Simulation summary

compound; space group; theory; remark; result
CaF6MgZn; P-31c, No. 163; r²SCAN shifted to the HSE06 gap; -; "absorption threshold for vertical transitions at α = 1 μm⁻¹ 9.03 eV; computed excess of the optical onset over the energy gap 0.94 eV; absorption threshold for vertical transitions at α = 10 μm⁻¹ 9.51 eV; direct absorption coefficient at 589 nm 0.00 per μm; maximum theoretical PV efficiency for a 0.5-micrometer-thick absorber (direct absorption only) 0.0 %"
Pd7Sb2Y; I4/mmm, No. 139; r2SCAN meta-GGA; metallic, and in good metals electrons carry most of the heat; "B/G ratio 3.92; longitudinal sound velocity 4.25 km s⁻¹; transverse wave speed c_T 1.85 km s⁻¹; mean sound speed 2.09 km s⁻¹; Debye characteristic temperature 236 K; κ_ph,min 0.63 W/(m K)"